DFT results

HSE06+D3 predicts that Bi1 Cd1 Cl1 O2 [No. 107] has a ΔH_f of -1.19 eV atom⁻¹. r²SCAN predicts that CsAu2As [P41212] has a volume of 35.8 Å^3/atom. r²SCAN gives Mg5CdBi4 [P-4m2] a calculated smallest direct gap of 0.11 eV. r²SCAN predicts that Be14 Co3 Lu2 [No. 166] has a volume of 10.2 Å^3/atom. r²SCAN predicts that Sr2CrRuO6 [Fm-3m] has a ρ_calc of 6.01 g/cm^3, an energy relative to competing phases of -56 meV per atom and a cohesive energy of the solid of 5.47 eV atom⁻¹. r²SCAN+rVV10 predicts that Ag2 Ce1 K2 S4 [No. 12] has a net spin moment of 0.00 μB/atom. r²SCAN gives Be1 N1 Na1 [No. 129] a volume of 9.5 Å^3/atom. r²SCAN predicts that fluorite-type AuIn2 has a ρ_calc of 9.99 g/cm^3, an energy relative to competing phases of -60 meV per atom, a cohesive energy of the solid of 3.05 eV atom⁻¹ and a DOS at E_F of 0.33 per eV per atom. Experiment gives it a density of 10.3 g/cm³. r²SCAN+rVV10 gives magnesium diiodide (MgI2) [No. 225] a ΔH_f of -0.74 eV atom⁻¹. Experiment gives MgI2 (P-3m1) a formation enthalpy of -86 kcal/mol (298 K). r²SCAN gives osmium(IV) bromide (OsBr4) [No. 65] a calculated smallest direct gap of 0.91 eV. r²SCAN+rVV10 gives Ca1 Pb1 Pt2 [No. 194] a volume of 20.9 Å^3/atom. r²SCAN+U gives Cr3SnO6 [R-3] a net spin moment of 0.00 μB/atom. r²SCAN+rVV10 predicts that Ag2 Sn1 Te4 Tl2 [No. 72] has a ρ_calc of 7.31 g/cm^3, an energy relative to competing phases of 33 meV per atom, a cohesive energy of the solid of 2.93 eV atom⁻¹ and a DOS at E_F of 0.06 per eV per atom. HSE gives lithium zinc orthogermanate (Li2ZnGeO4) [No. 121] a calculated smallest direct gap of 4.92 eV and a ρ_calc of 4.18 g/cm^3. r²SCAN predicts that gadolinium oxide hydroxide (GdO(OH)) [No. 129] has a volume of 10.6 Å^3/atom. r²SCAN gives ordered Cs0.5Li0.5N3 [No. 83] a ΔH_f of -0.15 eV atom⁻¹.